Simulation summary

formula; space group; method; remark; ΔH_f [eV atom⁻¹]
YAlHfN2; C2/m; PET-OMAD-S (machine-learned potential); doubtful: it includes the strain energy of another functional's geometry; -1.37